Simulation summary

formula	symmetry	method	result
Y4Ni3In16	P4/mmm	r²SCAN	distance between the nearest nickel and indium atoms 2.53 Å; shortest In–In bond length 2.88 Å; distance between the nearest yttrium and indium atoms 3.23 Å
Hf2TiSe6	C2/m	r2SCAN+rVV10	average QTAIM atomic volume of Hf 12.9 Å³; average QTAIM atomic volume of Ti 9.7 Å³; average QTAIM atomic volume of Se 31.4 Å³
Zr6PdZn	No. 139	r²SCAN	mean atomic volume 20.9 A^3/atom
Sc4Se2S	No. 65	r²SCAN	Sc 3d electron count per atom (filled states) 2.0; occupied Sc 3d band centre relative to EF -2.65 eV; Se 4p electron count per atom (filled states) 4.7; occupied Se 4p band centre relative to EF -5.37 eV; S 3p electron count per atom (filled states) 4.7; occupied S 3p band centre relative to EF -5.66 eV